crystal  system  functional  remark  result
gas-phase dissociative ionization e⁻ + Se(OH)(OtBu) → Se(OtBu) + OH⁺ + 2 e⁻  -  B2GP-PLYP-D3(BJ)//ωB97X-D3(BJ)  not checked against measurements  thermodynamic threshold (T = 0 K) 15.72 eV
aniline adsorbed on AlN(0001), with three F for every four top Al atoms  undissociated, 1.00 molecules/nm²  rev-vdW-DF2//r2SCAN+rVV10  not checked against measurements; the slab has an unscreened polarization field; a bond of the surface opens  Ead (negative values indicate attraction to the surface) -3.10 eV
HfF4(100) surface  ligand transfer F* + Ga(CH3)3 → CH3* + GaF(CH3)2, which hands CH3 to a top Hf atom (originally bonded to 6 F), periodic surface cell, 1.52 nm² in area  rev-vdW-DF2//r2SCAN+rVV10  not checked against measurements  energy of the deepest minimum found relative to the separated reactants -0.93 eV; energy of the separated products relative to the most strongly bound state found 1.87 eV
non-crystalline In–Ga–Zn oxide with [In]:[Ga]:[Zn] = 1:2:1  O atom (bonded to 2 In and 2 Zn at 1.96 to 2.22 Å), quenched, defect-free, sample ID 7  HSE06 on r2SCAN geometries  such values missed their lab check; a learned potential made the glass  ¹⁷O NMR quadrupolar coupling parameter C_Q -1.98 MHz